DFT results

optPBE-vdW predicts that rhombohedral TiZrHf$_{2}$N$_{4}$ (11$\bar{2}$0) (space group R$\bar{3}$m) (7.9 Å film) has a density of states within about 0.2 eV of the Fermi level of 0.545 states/eV per atom.
HSE06 predicts that LiTi3O6 (space group R3) has a density of states within about 0.4 eV of the Fermi level of 0.086 states/eV per atom, a spin polarisation near the Fermi level of 46.82 % and a largest spin moment on one atom of 0.511 μB.
SCAN+rVV10 gives the $\mathrm{V_{Sn}}$[0] defect (site 1 of 2) in rhombohedral Sn$_{2}$Si$_{6}$C$_{7}$Ge (space group R3m) (48-atom cell) a density of states within about 0.4 eV of the Fermi level of 0.142 states/eV per atom.
PET-OMat-S+D3(BJ) (machine-learned potential) gives orthorhombic Mg$_{6}$ZnBeS$_{8}$ (space group Amm2) a volume of 21 Å³ per atom.
DD-r²SCANH predicts that the $\mathrm{Cd_{Hg}}$ defect (site 2 of 2) in trigonal ZnHg$_{2}$MgS$_{4}$ (space group P3m1) (5.56% Cd) (remark: doubtful: differences from other cells or methods may come from unequal k-meshes, smearings or other settings) has a calculated widest gap near the Fermi level of 1.789 eV and a calculated gap between filled and empty levels of 1.789 eV.
r2SCAN gives hexagonal Ni$_{3}$Pt$_{2}$La (space group P6/mmm) a transverse speed of sound in a polycrystal of 2.303 km/s and an elastic Debye temperature of 303.6 K.
r²SCANh gives triclinic FeMgPO$_{5}$ (space group P1) a calculated widest gap near the Fermi level of 2.801 eV, a calculated gap between filled and empty levels of 2.801 eV and a largest spin moment on one atom of 4.010 μB.
LDA predicts that tetragonal Al$_{2}$Pt$_{3}$Nb (101) (space group P4/mmm) (10.9 Å film) (remark: doubtful: it includes the strain energy of another functional's geometry) has a surface energy of 2.3 J/m².
MS0 predicts that tetragonal ZnPd$_{2}$Mg (space group I4/mmm) has a density of states within about 0.4 eV of the Fermi level of 0.243 states/eV per atom.
TM gives rhombohedral In$_{3}$Te (11$\bar{2}$0) (space group R$\bar{3}$m) (8.2 Å film) a work function of 4.0 eV.
r2SCAN gives LaInZnTe3 (space group Cmcm, #63) a lattice constant a of 4.471 Å, a lattice constant b of 15.21 Å and a lattice constant c of 12.12 Å.
HISS gives trigonal Ag$_{2}$CaSrAs$_{2}$ (space group P$\bar{3}$m1) a calculated widest gap near the Fermi level of 0.707 eV and a calculated gap between filled and empty levels of 0.707 eV.
BLYP predicts that tetragonal Cu$_{4}$Ag (space group P4/nmm) has a density of states within about 0.4 eV of the Fermi level of 0.285 states/eV per atom.
r2SCAN gives hexagonal Ga$_{2}$MnMg$_{6}$ (10$\bar{1}$0) (space group P$\bar{6}$2m) (13.9 Å film) (remark: not the ground state) a density of states within about 0.2 eV of the Fermi level of 0.475 states/eV per atom and a largest spin moment on one atom of 4.186 μB.
PBEsol predicts that orthorhombic Ni$_{5}$Pd$_{2}$Co (001) (space group Immm) (15.0 Å film) has a density of states within about 0.2 eV of the Fermi level of 1.408 states/eV per atom, a spin polarisation near the Fermi level of -70.51 % and a largest spin moment on one atom of 1.726 μB.
r2SCAN predicts that tetragonal Sc$_{5}$SiSe$_{4}$ (space group I4/m) has a volume of 20 Å³ per atom.